r²SCAN gives triclinic AlSe2 (P1, #1) (keeping the GaSe2 lattice) a Voigt–Reuss–Hill shear modulus of 15.66 GPa, an aggregate Young's modulus Y (VRH) of 37.89 GPa, a Poisson's ratio (Voigt–Reuss–Hill average) of 0.210, a polycrystalline longitudinal sound velocity of 3.292 km/s and an isotropic aggregate VS of 1.994 km/s. MACE-MPA-0 (machine-learned potential) gives tetragonal MnCu4S5 (I-4, #82) a Voigt–Reuss–Hill shear modulus of 20.53 GPa, an aggregate Young's modulus Y (VRH) of 56.17 GPa, an elastic stiffness c11 of 92.11 GPa, an elastic stiffness c12 of 56.58 GPa, an elastic stiffness c13 of 63.83 GPa and an elastic stiffness c33 of 84.25 GPa. GGA-PBEsol predicts that Cs6O2ClBr (Cmmm) (on the lattice of Rb6O2ClBr) has a Voigt–Reuss–Hill shear modulus of 6.59 GPa, an aggregate Young's modulus Y (VRH) of 18.52 GPa, a Poisson's ratio (Voigt–Reuss–Hill average) of 0.406, a polycrystalline longitudinal sound velocity of 2.880 km/s and an isotropic aggregate VS of 1.146 km/s. PET-OMat-S (machine-learned potential) gives Ba2SrMgTe4 (P2/m) a Voigt–Reuss–Hill shear modulus of 16.86 GPa, an aggregate Young's modulus Y (VRH) of 43.17 GPa, a Poisson's ratio (Voigt–Reuss–Hill average) of 0.280, a polycrystalline longitudinal sound velocity of 3.368 km/s, an isotropic aggregate VS of 1.861 km/s and a θD from the mean sound velocity of 183.2 K. MACE-MPA-0 (machine-learned potential) predicts that tetragonal MgHgZn2O4 (I-42m, #121) has a Voigt–Reuss–Hill shear modulus of 31.42 GPa, an aggregate Young's modulus Y (VRH) of 85.71 GPa, an elastic stiffness c11 of 124.5 GPa, an elastic stiffness c12 of 96.15 GPa, an elastic stiffness c13 of 94.03 GPa and an elastic stiffness c33 of 128.6 GPa. MACE-MPA-0 (machine-learned potential) gives orthorhombic GeBi3O7 (C2221, #20) a Voigt–Reuss–Hill shear modulus of 37.86 GPa, an aggregate Young's modulus Y (VRH) of 102.5 GPa, a Poisson's ratio (Voigt–Reuss–Hill average) of 0.354, a polycrystalline longitudinal sound velocity of 4.421 km/s, an isotropic aggregate VS of 2.101 km/s and a θD from the mean sound velocity of 290.0 K. PET-OMAD-S (machine-learned potential) predicts that monoclinic Sb4SSe5 (C2/m, #12) has a Voigt–Reuss–Hill shear modulus of 17.22 GPa, an aggregate Young's modulus Y (VRH) of 43.74 GPa, a Poisson's ratio (Voigt–Reuss–Hill average) of 0.270, a polycrystalline longitudinal sound velocity of 3.129 km/s, an isotropic aggregate VS of 1.755 km/s and a θD from the mean sound velocity of 193.5 K. SevenNet-0 (machine-learned potential) predicts that orthorhombic Ag2ZnGeS2Se2 (Fmm2, #42) has a Voigt–Reuss–Hill shear modulus of 13.19 GPa, an aggregate Young's modulus Y (VRH) of 36.28 GPa, a Poisson's ratio (Voigt–Reuss–Hill average) of 0.376, a polycrystalline longitudinal sound velocity of 3.642 km/s, an isotropic aggregate VS of 1.625 km/s and a θD from the mean sound velocity of 189.4 K. PET-OMAD-S (machine-learned potential) gives orthorhombic Pt6GeSi2 (Cmcm, #63) a Voigt–Reuss–Hill shear modulus of 57.51 GPa, an aggregate Young's modulus Y (VRH) of 158.0 GPa, a frequency of the highest optical mode at Γ in the computed cell of 381.4 cm⁻¹, an energy relative to the ordered Fmmm structure of -5.535 meV per atom, a Poisson's ratio (Voigt–Reuss–Hill average) of 0.374 and a polycrystalline longitudinal sound velocity of 4.315 km/s. PET-OMat-S (machine-learned potential) predicts that cubic Sc6In2N (Fm-3m, #225) has a Voigt–Reuss–Hill shear modulus of 52.24 GPa, an aggregate Young's modulus Y (VRH) of 127.4 GPa, an elastic stiffness c11 of 131.3 GPa, an elastic stiffness c12 of 47.79 GPa, an elastic stiffness c44 of 60.66 GPa and a Poisson's ratio (Voigt–Reuss–Hill average) of 0.219. PET-OMAD-S (machine-learned potential) gives Mg6Pd8PbAs (P2/m) a Voigt–Reuss–Hill shear modulus of 24.13 GPa, an aggregate Young's modulus Y (VRH) of 67.24 GPa, a Poisson's ratio (Voigt–Reuss–Hill average) of 0.393, a polycrystalline longitudinal sound velocity of 4.059 km/s, an isotropic aggregate VS of 1.703 km/s and a θD from the mean sound velocity of 227.8 K. PET-OMat-S (machine-learned potential) predicts that rhombohedral Mo5Al2C2N (R-3m, #166) has a Voigt–Reuss–Hill shear modulus of 79.77 GPa, an aggregate Young's modulus Y (VRH) of 212.9 GPa, an elastic stiffness c11 of 287.9 GPa, an elastic stiffness c12 of 159.1 GPa, an elastic stiffness c13 of 177.6 GPa and an elastic stiffness c33 of 331.4 GPa.